Computed values

MACE-MPA-0 (machine-learned potential) predicts that Ti3Ga5 (Pmmm) has an enthalpy of formation of -0.44 eV atom⁻¹.